DFT results

Compound  System  Method  Remark  Result
Si(100)-(2×1) slab fully H-capped at the dimers, one H per dimer atom  etch step (*Si)2(*SiH)SiH + HBr(g) → (*Si)2SiHBr + *SiH2 (HBr breaking the Si-Si dimer bond), A = 1.18 nm² per surface cell  ωB97M-V//r2SCAN+rVV10 with a CCSD(T) cluster correction  not checked against measurements  energy of adsorption before the reaction step (negative if bound) -0.16 eV; energy of the product relative to the separated reactants -1.00 eV
α-cristobalite SiO2(101) with 4.9 single silanols per nm²  reaction O-AlMe(OiPr)* + H → O-AlMe(OCMe2)* + H2 (hydrogen abstraction by a radical; following O-H* + AlMe2(OiPr) → O-AlMe(OiPr)* + CH4; the grafted Al is bonded to one O and one OH of the surface), 1.63 nm² cell  r2SCAN+rVV10  not checked against measurements  energy of adsorption before reaction, with negative values for bound states -0.09 eV; reaction energy with both reactants and products at infinite separation -0.56 eV; energy change from separated reactants to products still adsorbed on the surface -0.63 eV; desorption energy of the gaseous product 0.07 eV